DFT results

We ran r2SCAN on the (10-10) surface of TiPdSi (space group P-62m) (14.7 Å film) and found that its average distance from each atom to its closest neighbor is 2.493 Å, its geometric slab thickness excluding atomic radii is 13.60 Å and its minimum interatomic distance is 2.356 Å. We ran PBEsol on a (101) slab of tetragonal CoPd4Al5 (space group P4/mmm) (5.8 Å film) and found that its average distance from each atom to its closest neighbor is 2.466 Å, its geometric slab thickness excluding atomic radii is 5.291 Å and its minimum interatomic distance is 2.332 Å.